Calculated properties

ZnSnMg₂O₄ (Pmm2, orthorhombic), Cu_{Zn}, on 1 of 4 sublattice sites by r2SCAN+D3(BJ) -> calculated largest gap near EF 0.938 eV, calculated ε(lowest unoccupied) − ε(highest occupied) 0.000 eV
SnPtLaLi (F4̄3m, cubic), Au_{Pt}, on 1 of 8 sublattice sites by rev-vdW-DF2 -> calculated largest gap near EF 0.552 eV, calculated ε(lowest unoccupied) − ε(highest occupied) 0.000 eV
Ga₃K (F222, orthorhombic) by DFT-HSE06 -> calculated largest gap near EF 0.532 eV, calculated ε(lowest unoccupied) − ε(highest occupied) 0.532 eV
La2CdZnAs2O2 (P-4m2) by DFT-HSE06 -> calculated largest gap near EF 1.712 eV, calculated ε(lowest unoccupied) − ε(highest occupied) 1.712 eV